| Formula | Symmetry | System | Method | Remark | Result |
|---|---|---|---|---|---|
| HfNiGeSi | Pmn21 | -2.4% biaxial strain in the (010) plane | SevenNet-0 (machine-learned potential) | doubtful: it relaxed to a cell whose proportions differ from the given one's by over 8% | total energy per atom referenced to zero strain 8.101 meV/atom; mean biaxial stress (tension positive) -3.293 GPa |
| AlBSb2 | R3m | +2.25% biaxial strain in the (0001) plane | PET-MAD-S 1.6 (machine-learned potential) | - | total energy per atom referenced to zero strain 9.371 meV/atom; mean biaxial stress (tension positive) 2.734 GPa |
| W3O8 | Cmmm | +1.5% biaxial strain in the (001) plane, other dimensions held | CHGNet 0.3.0 (machine-learned potential) | - | total energy per atom referenced to zero strain 9.546 meV/atom; mean biaxial stress (tension positive) 8.196 GPa |
| AuNaBr3 | C2/m | +3.38% shear strain between [001] and [010] | PET-MAD-S 1.6 (machine-learned potential) | - | total energy per atom referenced to zero strain 0.611 meV/atom; tangential stress 0.178 GPa |
| HfSn3Se8 | - | sheet, -2% biaxial strain in its plane | PBEsol | - | total energy per atom referenced to zero strain 8.611 meV/atom; mean normal membrane stress (tension positive) -1.694 N/m |
| Ba2PCl | R-3m | -1.6% uniaxial strain along [11-20] | PET-OMat-S (machine-learned potential) | - | total energy per atom referenced to zero strain 1.227 meV/atom; uniaxial tensile stress (negative in compression) -0.682 GPa |
| TiNbGeSi3 | C2 | +1% uniaxial strain along [100], other dimensions held | r2SCAN | doubtful: it includes the strain energy of another functional's geometry | total energy per atom referenced to zero strain -1.086 meV/atom |
| Nb3TaAs2P2 | Cm | -0.8% uniaxial strain along [010] | PBE | - | total energy per atom referenced to zero strain 0.716 meV/atom; uniaxial tensile stress (negative in compression) -1.704 GPa |
| Si2GeSn | P-4m2 | +2.4% biaxial strain in the (001) plane, other dimensions held | GFN1-xTB (tight binding) | - | total energy per atom referenced to zero strain 13.62 meV/atom; mean biaxial stress (tension positive) 3.409 GPa |
| MnCdSe2 | R-3m | -1.5% uniaxial strain along [0001] | MACE-MPA-0 (machine-learned potential) | - | total energy per atom referenced to zero strain 1.019 meV/atom; uniaxial tensile stress (negative in compression) -0.971 GPa |
| GeSiO4 | I-4 | -1% biaxial strain in the (001) plane | PBEsol | - | total energy per atom referenced to zero strain 0.523 meV/atom; mean biaxial stress (tension positive) -0.368 GPa |
| Al2PAs | P-4m2 | +2.4% biaxial strain in the (001) plane, other dimensions held | GFN1-xTB (tight binding) | - | total energy per atom referenced to zero strain 11.08 meV/atom; mean biaxial stress (tension positive) 3.234 GPa |
| trigonal Te | P3121 | -3% biaxial strain in the (0001) plane | LDA | - | total energy per atom referenced to zero strain 9.181 meV/atom; mean biaxial stress (tension positive) -1.642 GPa |
| TiSiS2 | Pmm2 | +0.5% uniaxial strain along [100] | LDA | doubtful: it includes the strain energy of another functional's geometry | total energy per atom referenced to zero strain 0.437 meV/atom |
| Sn8AuPd | C222 | -0.75% biaxial strain in the (001) plane | PET-MAD-S 1.6 (machine-learned potential) | - | total energy per atom referenced to zero strain 0.782 meV/atom; mean biaxial stress (tension positive) -0.680 GPa |
| TiZrSi2 | Pmc2_1 | -1% uniaxial strain along [001] | PET-OMat-S (machine-learned potential) | - | total energy per atom referenced to zero strain 0.782 meV/atom; uniaxial tensile stress (negative in compression) -1.555 GPa |
| NbTaLi8K2O10 | P1 | +1.6% biaxial strain in the (010) plane | SevenNet-0 (machine-learned potential) | - | total energy per atom referenced to zero strain 2.738 meV/atom; mean biaxial stress (tension positive) 2.332 GPa |
| SrBa3O4 | Pm-3m | +3% uniaxial strain along [001] | PBE | doubtful | total energy per atom referenced to zero strain 4.904 meV/atom |
| cubic indium germanate | - | +2.4% uniaxial strain along [111] | MACE-MPA-0 (machine-learned potential) | - | total energy per atom referenced to zero strain 2.948 meV/atom; uniaxial tensile stress (negative in compression) 3.458 GPa |
| IrTiHf2Si4 | Pm | -1.5% uniaxial strain along [010] | PET-OMAD-S (machine-learned potential) | - | total energy per atom referenced to zero strain 0.098 meV/atom; uniaxial tensile stress (negative in compression) -0.327 GPa |
| Ge7Si9 | Pm | +2.4% biaxial strain in the (010) plane | PET-OMat-S (machine-learned potential) | - | total energy per atom referenced to zero strain 12.95 meV/atom; mean biaxial stress (tension positive) 3.844 GPa |
| AlBiO3 | R3m | +1% biaxial strain in the (0001) plane | PET-OMat-S (machine-learned potential) | - | total energy per atom referenced to zero strain 2.450 meV/atom; mean biaxial stress (tension positive) 3.333 GPa |
| β′-ZnAg | - | +2% uniaxial strain along [111], other dimensions held | PET-OMat-S (machine-learned potential) | - | total energy per atom referenced to zero strain 2.903 meV/atom; uniaxial tensile stress (negative in compression) 2.768 GPa |
| WSSe | P-3m1 | -1.5% uniaxial strain along [11-20] | GFN1-xTB (tight binding) | - | total energy per atom referenced to zero strain 2.483 meV/atom; uniaxial tensile stress (negative in compression) -3.017 GPa |
| Ga3B2As4Sb | R3m | -1% biaxial strain in the (0001) plane | PBE | - | total energy per atom referenced to zero strain 2.087 meV/atom; mean biaxial stress (tension positive) -1.623 GPa |
| Sn2PbSSe2 | P-3m1 | -2.4% biaxial strain in the (11-20) plane | PBEsol | - | total energy per atom referenced to zero strain 10.87 meV/atom; mean biaxial stress (tension positive) -2.787 GPa |
| MoWS2Se2 | P3m1 | -2.4% biaxial strain in the (0001) plane | GFN1-xTB (tight binding) | - | total energy per atom referenced to zero strain 13.21 meV/atom; mean biaxial stress (tension positive) -5.030 GPa |
| Sn3Pb3Ca2 | P-4m2 | +1.5% biaxial strain in the (001) plane | PBEsol | - | total energy per atom referenced to zero strain 1.997 meV/atom; mean biaxial stress (tension positive) 0.808 GPa |
| HfGeSi2O8 | I-4m2 | -3% biaxial strain in the (001) plane | PBEsol | doubtful | total energy per atom referenced to zero strain 22.74 meV/atom |
| α-cesium tin iodide | Pm-3m | +1.6% uniaxial strain along [001], other dimensions held | PBE | - | total energy per atom referenced to zero strain 1.347 meV/atom; uniaxial tensile stress (negative in compression) 0.518 GPa |
| In2TeS | Fmmm | +2% biaxial strain in the (010) plane | r2SCAN | - | total energy per atom referenced to zero strain 4.251 meV/atom; mean biaxial stress (tension positive) 1.132 GPa |
| AuI (gold(I) iodide) | P4_2/ncm | +4.5% biaxial strain in the (001) plane, other dimensions held | PBE+D3(BJ) | - | total energy per atom referenced to zero strain 11.50 meV/atom; mean biaxial stress (tension positive) 1.105 GPa |